Computed values

NNb in P-6m2, vacancy-mediated migration of Be, occupying the N lattice site, associated with a missing N atom; r²SCAN; Q_B(Be, TS) from Bader charge analysis 0.75 e; transition-state beryllium magnetic moment 0 μB; saddle-point relaxation volume 7.3 Å3; minimum Be-Nb distance at the transition state 2.21 Å
extra Be atom in porous organosilicate glass (SiCOH) with two methyl groups to three Si, total cell charge +2, mean over cells of the lowest-energy site; r²SCAN (remark: the glass is a bond-switching model); Bader effective charge of Be, positive for electron loss 1.77 e; net spin magnetization 0.0 μB
NNb2 in P-31m, vacancy-mediated migration of Be, occupying the Nb lattice site, associated with a missing Nb atom; r²SCAN; Q_B(Be, TS) from Bader charge analysis 1.19 e; transition-state beryllium magnetic moment 0 μB; saddle-point relaxation volume -7.4 Å3; minimum Be-N distance at the transition state 1.74 Å
wurtzite AlN in P6_3mc, Be_Al–V_N complex, charge 0, atom: Be with 3 N at 1.71 Å, part of the defect; r²SCAN (remark: the vacancy's electrons may be shared out unevenly); QTAIM atomic charge of Be in the ground state 1.68 e
β-Ga2O3 in C2/m, Be on Ga's site next to S on O's site, charge -1, on the Ga site with 4 O at 1.84 to 1.87 Å and the O site with 3 Ga at 1.84 to 1.94 Å, atom: Be with 3 O at 1.62 to 1.68 Å and 1 S at 2.13 Å, part of the defect; r²SCAN; QTAIM atomic charge of Be in the ground state 1.73 e
CTa2 in P-3m1, Be_i; r²SCAN; QTAIM atomic charge q(Be) -0.20 e; atomic magnetic moment of beryllium 0 μB; V_rel 8.4 Å3; shortest Be-Ta interatomic distance 2.26 Å; shortest Be-C interatomic distance 2.50 Å
NbSi2 in P6_222, vacancy-mediated migration of Be, occupying the Si lattice site, associated with a missing Si atom; r²SCAN; net atomic charge of Be from Bader analysis, lowest-energy state 0.98 e; local magnetic moment on Be in the most stable configuration 0 μB; relaxation volume in the lowest-energy state -2.9 Å3; shortest Be-Si distance in the lowest-energy state 2.46 Å; shortest Be-Nb distance in the lowest-energy state 2.62 Å